First-principles data

According to OFR2, Mn substituting for Ag (site 2 of 4) in Ag4HgGe2S7 (space group Cc) (1 in 8) (remark: doubtful: it includes the strain energy of another functional's geometry) has a substitution energy of -0.35 eV.

At the DFT-HSE06 level, strontium-site rhodium (17-fold site) in beta-O$_4$SiSr$_2$ (space group P2$_1$/c) (site fraction 1/8) shows a substitution energy of 7.12 eV.

At the DFT-PBEsol level, copper-site gold in Ba$_2$CuHgO$_4$ (space group P4/mmm) (site fraction 1/4) (remark: doubtful: two programs disagree under PBEsol) shows a substitution energy of 1.62 eV.

At the DFT-HSE06 level, chromium-site nickel (site 2 of 2) in C$_4$Cr$_2$MoW (space group Pmm2) (site fraction 1/8) (remark: doubtful: it includes the strain energy of another functional's geometry) shows a substitution energy of 1.78 eV.

According to r²SCAN+rVV10, scandium-site platinum in CSc$_2$ (space group P$\bar{3}$m1) (site fraction 1/18) has a substitution energy of 0.51 eV.

At the DFT-r2SCAN level, platinum-site tin in B20 AlPt (space group P2$_1$3) (site fraction 1/16) shows a substitution energy of 3.88 eV.

According to DFT (LDA), As substituting for Sn (site 4 of 6) in AuCuInSn3 (space group P3m1) (1 in 18) (remark: doubtful: it includes the strain energy of another functional's geometry) has a substitution energy of 0.21 eV.

According to DFT-r2SCAN, molybdenum-site rhodium in A15 GeMo$_3$ (site fraction 1/24) has a substitution energy of 0.70 eV.

At the DFT-HSE06 level, Au substituting for Ni in Y2PtNiC (space group P4/mmm) (1 in 6) shows a substitution energy of 0.89 eV.

At the DFT-HSE06 level, zirconium-site tungsten (next to 12 Cr and 4 Zr) in AlCr$_8$Zr$_3$ (space group P3m1) (site fraction 1/9) shows a substitution energy of 0.01 eV.

According to DFT-PBEsol, Ni substituting for Rh in ScRhTe (space group F-43m) (1 in 8) has a substitution energy of 1.35 eV.

At the SevenNet-l3i5 (machine-learned potential) level, hafnium-site tungsten in AlGe$_4$Hf$_2$ (space group P$\bar{4}$m2) (site fraction 1/8) shows a substitution energy of 1.78 eV.

At the PET-OMat-S (machine-learned potential) level, barium-site cesium (site 1 of 3) in Ba$_6$Ga$_2$O (space group P2$_1$/c) (site fraction 1/24) shows a substitution energy of 0.89 eV.

At the DFT-HSE06 level, Os substituting for Fe (site 1 of 4) in Sc3Fe8Ga (space group Cm) (1 in 24) (remark: doubtful: it includes the strain energy of another functional's geometry) shows a substitution energy of -0.33 eV.

According to DFT-r2SCAN, chlorine-site bromine (next to 1 Mn) in Cl$_4$MnRb$_2$ (space group I4/mmm) (site fraction 1/16) has a substitution energy of 0.34 eV.

At the DFT-PBEsol level, gold-site silver in Au$_2$Nb$_3$ (space group I4/mmm) (site fraction 1/10) shows a substitution energy of 0.63 eV.

At the DFT-PBEsol level, aluminum-site gallium in AlLaO$_3$ (space group Imma) (site fraction 1/12) shows a substitution energy of 3.27 eV.

According to r²SCAN-L, platinum-site molybdenum in Al$_3$Pt$_2$ (space group P$\bar{3}$m1) (site fraction 1/18) (remark: doubtful: it includes the strain energy of another functional's geometry) has a substitution energy of 3.54 eV.

At the r²SCAN+D3(BJ)-ATM level, carbon-site germanium in cubic CTa (site fraction 1/27) (remark: doubtful: it includes the strain energy of another functional's geometry) shows a substitution energy of 4.37 eV.

According to DFT-PBEsol, S substituting for C in Sc3C2 (space group P-3m1) (1 in 14) has a substitution energy of -3.23 eV.

At the DFT-PBEsol level, silver-site gold (next to 5 Ag and 7 Pt) in Ag$_5$Pt$_7$ (space group P2/m) (site fraction 1/10) shows a substitution energy of -0.08 eV.

At the r²SCAN+D3(BJ) level, gallium-site cadmium (site 4 of 6) in ordered GaP$_{0.5}$Sb$_{0.5}$ (space group P1) (site fraction 1/12) (remark: doubtful: it includes the strain energy of another functional's geometry) shows a substitution energy of 1.03 eV.

According to r²SCAN+D4+SOC, phosphorus-site selenium (site 2 of 3) in As$_4$Ga$_4$In$_3$P$_3$ (space group Cm) (site fraction 1/9) (remark: doubtful) has a substitution energy of 0.22 eV.

At the DFT-HSE06 level, Zn substituting for Al (8-fold site) in NbCo2Al3 (space group P4/mmm) (1 in 12) shows a substitution energy of 1.17 eV.

At the DFT-r2SCAN level, aluminum-site gallium in AlBaMgPd (space group R3m) (site fraction 1/8) shows a substitution energy of -0.25 eV.

According to r²SCAN+SOC, Cd substituting for Sn (site 1 of 2) in Pd12AgSn3 (space group P4/mmm) (1 in 6) (remark: doubtful: it includes the strain energy of another functional's geometry) has a substitution energy of 0.75 eV.

According to DFT-r2SCAN, copper-site zinc in AlCu$_4$GaScTi (space group P4/mmm) (site fraction 1/16) has a substitution energy of 0.28 eV.

According to OFR2, selenium-site iodine (next to 1 Pd and 3 Rh) in PdRh$_5$Se$_8$ (space group F222) (site fraction 1/16) (remark: doubtful: it includes the strain energy of another functional's geometry) has a substitution energy of 0.57 eV.

According to r²SCAN+SOC, magnesium-site lead in MgOY$_3$ (space group R$\bar{3}$m) (site fraction 1/7) (remark: doubtful: it includes the strain energy of another functional's geometry) has a substitution energy of -1.42 eV.

According to DFT-r2SCAN, O substituting for N in Ti4C3N (space group Pm-3m) (1 in 4) (remark: doubtful) has a substitution energy of -2.01 eV.

According to DFT (LDA), zinc-site gallium in InPSZn (space group R3m) (site fraction 1/7) (remark: doubtful: it includes the strain energy of another functional's geometry) has a substitution energy of 0.96 eV.

According to DFT-HSE06, Br substituting for Te in Zr7Te (space group Fm-3m) (1 in 4) has a substitution energy of 2.39 eV.